Calculated properties

O interstitial in 2:1:1 (In:Ga:Zn) amorphous In-Ga-Zn oxide, site whose relaxed geometry at charge 0 is a peroxide anion, neighbors In at 2.12 and 2.22 Å for one O, Zn at 2.01 Å and In at 2.16 Å for its partner, EF at the bottom of the conduction band, ½O2 as reference
functional: hybrid DFT (HSE06)
remark: a learned potential made the glass; not checked against measurements, and a related check on crystals missed; a single hole may be bound too weakly; one site in one model
formation energy (charge -1): 0.63 eV

SiH3 adsorbed on the Si-terminated (111) face of CoSi2 after preadsorption of 5.4 CH3 species per nm², cell cross-section 1.12 nm^2
functional: r²SCAN+rVV10//rev-vdW-DF2
remark: the same calculation in rev-vdW-DF2 missed its lab check on clean surfaces; the surface itself rearranges
formation energy (against SiH4(g) and H2(g)): -0.77 eV
change in adsorption energy from the clean surface (positive if weaker): 0.25 eV

interstitial F near the interface of amorphous HfO2 on amorphous InGaZn4O7, 4.6 Å into the amorphous HfO2 from interface 1, bonded to 2 Hf at charge +1, bonded to 3 Hf at charge -1, Fermi level at the VBM of amorphous InGaZn4O7, against F2 molecules
functional: HISS
remark: one site in one model; includes a wider rearrangement of the stack; its depth differs with its charge; not checked against measurements
formation energy (charge +1): -3.63 eV

interstitial O near the interface of amorphous HfO2 on amorphous SiO2, 2.1 Å into the amorphous HfO2 from interface 2, bonded to 1 Hf + 1 Si at charge 0, bonded to 2 Hf + 1 Si at charge -2, Fermi level at the VBM of amorphous HfO2, against O2 molecules
functional: DFT (r2SCAN)
remark: one site in one model; the defect moves or rebonds away from this site; not checked against measurements
formation energy (charge 0): 0.39 eV

CH2CHCHCH adsorbed on Al-terminated Ni2Al3(10-11)
functional: rev-vdW-DF2
remark: this method missed its lab check
formation energy (against CH4(g) and H2(g)): 3.08 eV

CH3CH(CH2)CH3 adsorbed on Al-terminated γ-TiAl(110) precovered with 4.4 Al(CH3) per nm², cell cross-section 1.37 nm^2
functional: optB88-vdW//rev-vdW-DF2
remark: the same calculation in rev-vdW-DF2 missed its lab check on clean surfaces
formation energy (against CH4(g) and H2(g)): 2.26 eV
change in adsorption energy from the clean surface (positive if weaker): -0.01 eV

BOC(CH3)(CHC(CH3)(O)) adsorbed on Rh(100)
functional: r²SCAN+rVV10//rev-vdW-DF2
remark: the same calculation in rev-vdW-DF2 missed its lab check
formation energy (against BH3(g), H2O(g), CH4(g) and H2(g)): 1.41 eV

an O vacancy near the interface of Al2O3 on In-terminated InP(001), 3.5 Å into the amorphous Al2O3 from interface 1, the upper cation-terminated (001) face of InP against Al2O3, at a site bonded to 3 Al, Fermi level at the VBM of InP, against O2 molecules
functional: hybrid DFT (HSE06)
remark: one site in one model; includes a wider rearrangement of the stack; a lower structure may be missing; not checked against measurements
formation energy (charge +2): 3.33 eV

interstitial O near the interface of Al2O3 on GaN(0001), 2.2 Å into the GaN from interface 1, the Ga face, (0001), of GaN against Al2O3, bonded to 4 Ga at charge +2, bonded to 3 Ga at charge -2, Fermi level at the VBM of GaN, against O2 molecules
functional: DFT (r2SCAN)
remark: one site in one model; not checked against measurements
formation energy (charge 0): 1.23 eV
formation energy (charge -1): 3.81 eV

adsorbed CH on the Al/Cu-terminated (001) facet of the η2 phase of CuAl (lattice parameters a > c > b)
functional: rev-vdW-DF2
remark: this method missed its lab check
formation energy (against CH4(g) and H2(g)): 1.37 eV

SiH3 on F/Ir(211) at an F precoverage of 12.8 atoms/nm², cell cross-section 1.09 nm^2
functional: optB88-vdW//rev-vdW-DF2
remark: the same calculation in rev-vdW-DF2 missed its lab check on clean surfaces; the layer rearranges into a higher form than its reference, and a lower one may exist; a pose with a barely broken bond is lower; an adsorbed state may be short-lived
formation energy (against SiH4(g) and H2(g)): -0.96 eV

Al(CH3)2 adsorbate on the aluminum-terminated (100) face of RuAl already covered by 14.9 additional aluminum atoms per square nanometer, cell cross-section 1.07 nm^2
functional: RPBE//rev-vdW-DF2
remark: the same calculation in rev-vdW-DF2 missed its lab check on clean surfaces; the layer is metastable
formation energy (against Al(s), CH4(g) and H2(g)): 1.02 eV
change in adsorption energy from the clean surface (positive if weaker): -0.43 eV

V_O near the a-Al2O3/bixbyite-In2O3(001) interface, 4.8 Å into the bixbyite In2O3 from interface 2, at a site bonded to 4 In, Fermi level at the VBM of bixbyite In2O3, against O2 molecules
functional: HISS
remark: one site in one model; not checked against measurements
formation energy (charge 0): 4.37 eV

adsorbed CFCCHC(CF2)O on θ-CuAl2(101) with mixed Al/Cu termination
functional: optB88-vdW//rev-vdW-DF2
remark: the same calculation in rev-vdW-DF2 missed its lab check; the surface itself rearranges
formation energy (against H2O(g), CH4(g), HF(g) and H2(g)): 8.02 eV

O vacancy near the interface of orthorhombic HfO2(100) on amorphous Al2O3, 1.3 Å into the amorphous Al2O3 from interface 1, at a site bonded to 3 Al, Fermi level at the VBM of orthorhombic HfO2, against O2 molecules
functional: hybrid DFT (HSE06)
remark: one site in one model; not checked against measurements
formation energy (charge +1): 3.14 eV
formation energy (charge 0): 6.46 eV

interstitial carbon near the interface between amorphous SiO2 and the underlying amorphous InGaZnO4, 1.4 Å into the amorphous InGaZnO4 from interface 2, bonded to 1 Ga + 2 O at charge +2, bonded to 2 O + 1 Zn at charge 0, Fermi level at the VBM of amorphous InGaZnO4, against graphite
functional: DFT (r2SCAN)
remark: one site in one model; not converged with the cell's size; not checked against measurements
formation energy (charge +2): -0.77 eV

interstitial H near the interface of Si3N4 on GaN(1-100), 4.6 Å into the amorphous Si3N4 from interface 2, bonded to 1 N at charge +1, bonded to 1 Si at charge -1, Fermi level at the VBM of GaN, against H2 molecules
functional: HISS
remark: one site in one model; not checked against measurements
formation energy (charge +1): -3.77 eV
formation energy (charge 0): 2.91 eV
formation energy (charge -1): 4.83 eV

extra H₂O molecule, whole or dissociated into two OH groups, in amorphous In-Ga oxide (In:Ga = 3:1), at a site beside a void where it rests at charge 0 as two hydroxyls, with O bonded to In at 2.06 Å, In at 2.16 Å, and O bonded to In at 2.17 Å, In at 2.21 Å, Fermi level at the conduction band minimum, against water vapour
functional: hybrid DFT (HSE06)
remark: a learned potential made the glass; not checked against measurements, and a related check on crystals missed; without dispersion; one site in one model; includes a lasting rearrangement of the glass
formation energy (charge 0): -0.87 eV

Mo(PF3)5 adsorbed on Si-terminated Mo5Si3(110)
functional: optB88-vdW//rev-vdW-DF2
remark: the same calculation in rev-vdW-DF2 missed its lab check
formation energy (against Mo(s), HF(g), PH3(g) and H2(g)): -11.11 eV

SiH3 on NiSi(111) with mixed Ni/Si termination and a Me-amd precoverage of 1.9 per nm², 1.54 nm² cell, Me-amd: N,N'-dimethylacetamidinate
functional: RPBE//rev-vdW-DF2
remark: the same calculation in rev-vdW-DF2 missed its lab check on clean surfaces; the layer rearranges into a higher form than its reference, and a lower one may exist; the search may have missed a lower arrangement of the layer
formation energy (against SiH4(g) and H2(g)): -0.86 eV

single H trapped at an O vacancy in amorphous Sn–Zn–O with an Sn:Zn cation ratio of 1:2, averaged across sites, EF at the CBM, relative to half the O2 and half the H2 energies
functional: HISS
remark: a learned potential made the glass; not checked against measurements
formation energy (charge +1): 3.81 eV

interstitially incorporated C close to where the Al2O3 film meets the 4H-SiC(0001) substrate, 4.4 Å into the amorphous Al2O3 from interface 2, the C face, (000-1), of 4H-SiC against Al2O3, bonded to 1 Al + 2 O at charge +2, bonded to 3 Al + 1 O at charge -2, Fermi level at the VBM of 4H-SiC, against graphite
functional: DFT (r2SCAN)
remark: one site in one model; includes a wider rearrangement of the stack; not checked against measurements
formation energy (charge +2): 2.36 eV
formation energy (charge 0): 4.43 eV
formation energy (charge -1): 5.72 eV

N-doped amorphous Ga-Zn-O (one N_O, Ga:Zn = 5:1), O site with O–Ga bonds of 1.84, 1.86 and 2.01 Å before defect formation, εF at the CBM, μ = ½E(N2) and ½E(O2)
functional: DFT (r2SCAN)
remark: a learned potential made the glass; not checked against measurements, and a related check on crystals missed; one site in one model; may include the glass's own relaxation
formation energy (charge -1): 3.66 eV

interstitial H atom near the interface of a HfO2 layer on Si(001), 0.6 Å into the amorphous HfO2 from interface 2, the lower (001) face of Si against HfO2, bonded to 1 O at charge +1, bonded to 1 Si at charge -1, Fermi level at the VBM of Si, against H2 molecules
functional: DFT (r2SCAN)
remark: one site in one model; not checked against measurements
formation energy (charge +1): -0.19 eV
formation energy (charge 0): 1.04 eV
formation energy (charge -1): 0.83 eV